Simulation summary

| compound | space group | functional | remark | mixing energy relative to InBiS2 and InSbS2 in the R-3m structure [meV per atom] |
|---|---|---|---|---|
| In4Bi3SbS8 | R-3m | AM05 | doubtful: it includes the strain energy of another functional's geometry | -0.789 |